Computed values

| formula | space group | functional | superconducting thermodynamic critical field Bc at T = 0 K [mT] |
|---|---|---|---|
| Ti₃Nb₃HgIn | Pmm2 | derived from ABINIT (r2SCAN) and from Eliashberg theory (on PBEsol's linear response) | 22 |
| rock salt TiN | Fm3̄m | derived from our DFT code (r2SCAN) and from Eliashberg theory (on PBEsol's linear response) | 110 |
| MoTcZn | I4mm | derived from our DFT code (r2SCAN) and from Eliashberg theory (on PBEsol's linear response) | 202 |
| Hf6RuPb2 | P-62m | derived from our DFT code (r2SCAN) and from Eliashberg theory (on PBEsol's linear response) | 31 |
| LiAuSn | P6₃/mmc | derived from our DFT code (r2SCAN) and from Eliashberg theory (on PBEsol's linear response) | 8 |
| CaRhN | P4₂/mmc | derived from our DFT code (r2SCAN) and from Eliashberg theory (on PBEsol's linear response) | 24 |
| Rh2P | Fm-3m | derived from our DFT code (r2SCAN) and from Eliashberg theory (on PBEsol's linear response) | 0 |
| YbSn₃ | Pm3̄m | DFT (PBEsol) | 0 |
| LiPb₃ | Pm3̄m | derived from our DFT code (r2SCAN) and from Eliashberg theory (on PBEsol's linear response) | 47 |
| ReTc₃ | P6̄m2 | derived from our DFT code (r2SCAN) and from Eliashberg theory (on PBEsol's linear response) | 67 |
| Ti2TaN | R-3m | derived from our DFT code (r2SCAN) and from Eliashberg theory (on PBEsol's linear response) | 14 |
| A15 Mo₃Re | - | derived from our DFT code (r2SCAN) and from Eliashberg theory (on PBEsol's linear response) | 109 |
| fluorite-type CoSi₂ | - | derived from our DFT code (r2SCAN) and from Eliashberg theory (on PBEsol's linear response) | 3 |